{"compound": "SrIrCoSi₂", "space_group": "I4̄m2, No. 119", "system": "(100) face, 4.0 Å film", "method": "optB88-vdW", "remark": "doubtful: it includes the strain energy of another functional's geometry", "surface energy per unit area [J/m²]": 1.8}
{"compound": "AuAlClBr₃", "system": "sulfur on the bromine site (site 2 of 3) in a sheet, 1 in 18", "method": "GGA-PBEsol", "remark": "doubtful", "ionization energy [eV]": 6.5}
{"compound": "Mo₄STe₇", "space_group": "P1, No. 1", "system": "neutral molybdenum vacancy (site 4 of 4), 24-atom cell, from the pure elements", "method": "N12", "remark": "doubtful: it includes the strain energy of another functional's geometry", "formation enthalpy [eV]": 3.6}
{"compound": "GaAl₄P₄As", "space_group": "Cm, No. 8", "system": "neutral phosphorus vacancy (site 1 of 4), 30-atom cell", "method": "GGA-PBEsol", "remark": "doubtful: the moment doesn't fit the electron count, so bands are partly filled on this k-mesh", "total spin magnetic moment of the cell [Bohr magnetons]": 0.765, "largest local magnetic moment (spin contribution) [Bohr magnetons]": 0.038}
{"compound": "Nb₅Mo₃", "space_group": "P4/mmm, No. 123", "system": "(110) face, 6.8 Å film", "method": "r²SCAN", "mean nearest-neighbour (NN) spacing [Å]": 2.715, "slab thickness d between the centres of the outermost atoms [Å]": 4.511, "closest atom–atom distance [Å]": 2.699}
{"compound": "Pb₃SnSe₂Te₂", "space_group": "Cm, No. 8", "system": "(010) face, 11.0 Å film", "method": "r²SCAN", "conduction band minimum below the vacuum level [eV]": 3.9}
{"compound": "Li₉Sb₂As", "space_group": "Immm, No. 71", "method": "GGA-PBEsol", "bulk elastic modulus [GPa]": 35}
{"compound": "NaLi₂LaBi₂", "space_group": "C2/m, No. 12", "system": "neutral bismuth vacancy, 24-atom cell", "method": "r2SCAN+rVV10", "total spin magnetic moment of the cell [Bohr magnetons]": 0.978, "largest local magnetic moment (spin contribution) [Bohr magnetons]": 0.102}
{"compound": "Li₃BrI₂", "space_group": "Imm2, No. 44", "system": "(100) face, 10.9 Å film", "method": "GGA-PBEsol", "ionization energy [eV]": 6.6}
{"compound": "Fe₅Pt₃Pd₂", "space_group": "P4/mmm, No. 123", "method": "HSE", "calculated band gap [eV]": 0.0}
{"compound": "NbNi8", "system": "(100) film, about 11 Å thick ({110} on the underlying cubic axes)", "method": "GGA-PBEsol", "lattice parameter along the a axis [Å]": 3.541, "b lattice parameter [Å]": 7.487, "mean nearest-neighbour (NN) spacing [Å]": 2.432, "vertical distance between the top and bottom atoms [Å]": 9.879}
{"compound": "MgCd2Te3", "space_group": "P21", "system": "neutral Cd vacancy (site 1 of 2), 24-atom cell, from the pure elements", "method": "LDA", "remark": "doubtful: it includes the strain energy of another functional's geometry", "formation enthalpy [eV]": 2.9}
{"compound": "NbMo2Pt", "space_group": "Ama2", "system": "(110) surface, 8.2 Å film", "method": "MACE-MPA-0 (machine-learned potential)", "surface energy per unit area [J/m²]": 2.4}
{"compound": "WMo₂SnS₈", "space_group": "P3m1, No. 156", "system": "neutral sulfur vacancy (site 3 of 8), 36-atom cell", "method": "GFN1-xTB (tight binding)", "remark": "doubtful: the cells may differ in a second way, such as a distortion that only some of them made, so their differences needn't come from the stated change", "DOS near EF (about ±0.4 eV) [states/eV per atom]": 0.025}
{"compound": "TaSe2H", "space_group": "R3m", "system": "sheet, 3 layers", "method": "r2SCAN+D3(BJ)", "remark": "doubtful", "ionization energy [eV]": 5.8}
{"compound": "Zr2Sn", "space_group": "I4/mcm", "system": "(101) surface, 4.4 Å film", "method": "v2-sregTM", "DOS near EF (about ±0.2 eV) [states/eV per atom]": 1.289}
{"compound": "Cu₃IrIn₈", "space_group": "Pm3̄m, No. 221", "method": "HSE", "enthalpy of formation [eV/atom]": -0.1}
{"compound": "Sn2Ge2Si3C", "space_group": "Pm", "method": "SG4", "DOS near EF (about ±0.4 eV) [states/eV per atom]": 0.136}
{"compound": "Hf3RuCu2", "space_group": "P4/mmm", "system": "(101) surface, 9.1 Å film", "method": "PET-OMAD-S (machine-learned potential)", "surface energy per unit area [J/m²]": 2.0}
{"compound": "La₂Sn₅", "space_group": "P2/m, No. 10", "method": "r²SCAN", "lattice parameter along the a axis [Å]": 4.634, "b lattice parameter [Å]": 4.718, "lattice constant c [Å]": 18.42}
{"compound": "LaGaAl", "space_group": "P6₃/mmc, No. 194", "system": "germanium on the aluminum site, 1 in 8", "method": "r²SCAN", "lattice parameter along the a axis [Å]": 4.339, "lattice constant c [Å]": 9.017, "average of the 3 shortest interatomic distances from the doping site [Å]": 2.538, "volume change per atom [%]": -0.870}
{"compound": "NaAuTe", "space_group": "P63/mmc", "system": "Pb substituting for Au, 1 in 8", "method": "r²SCAN", "calculated E_LUMO − E_HOMO [eV]": 0.000}
{"compound": "Ca2HfIr3", "space_group": "P63/mmc", "system": "(10-10) surface, 14.7 Å film", "method": "GGA-PBEsol", "remark": "doubtful", "DOS near EF (about ±0.2 eV) [states/eV per atom]": 0.682}
{"compound": "Cs3Ag3As2", "space_group": "R-3m", "method": "mTASK", "harmonic mean of the directional hole effective masses [m0]": 1.579}
{"compound": "ZnGa2GeO6", "space_group": "P-3m1", "system": "N substituting for O (next to 3 Ga), 1 in 24", "method": "PBE0", "calculated E_LUMO − E_HOMO [eV]": 1.730, "total spin magnetic moment of the cell [Bohr magnetons]": 1, "largest local magnetic moment (spin contribution) [Bohr magnetons]": 0.655}
{"compound": "BaAuCu", "space_group": "P6̄m2, No. 187", "system": "lithium on the gold site, 1 in 8", "method": "LDA", "remark": "doubtful: it includes the strain energy of another functional's geometry", "substitutional energy [eV]": 1.3}
{"compound": "FeCo₃Ni₂", "space_group": "P3m1, No. 156", "system": "(112̄0) face, 7.4 Å film", "method": "HSE", "magnetization M [Bohr magnetons per atom]": 1.8}
{"compound": "AuAg₃In", "space_group": "R3m, No. 160", "system": "(112̄0) face, 7.4 Å film", "method": "LDA", "DOS near EF (about ±0.2 eV) [states/eV per atom]": 0.281}
{"compound": "MnVSe₃", "space_group": "Pm, No. 6", "method": "r²SCAN", "largest local magnetic moment (spin contribution) [Bohr magnetons]": 3.798}
{"compound": "ZrTiNbN3", "space_group": "I4mm", "method": "r²SCAN", "DOS near EF (about ±0.2 eV) [states/eV per atom]": 0.398}
{"compound": "In₃S₄", "space_group": "I4₁/amd, No. 141", "system": "iron on the indium site (4-fold site), 1 in 12", "method": "r²SCAN", "substitutional energy [eV]": -0.3}
{"compound": "L13 Pt₃Cu", "system": "neutral copper antisite on the platinum site (next to 4 Cu and 8 Pt), 32-atom cell", "method": "r²SCAN", "DOS near EF (about ±0.4 eV) [states/eV per atom]": 0.869}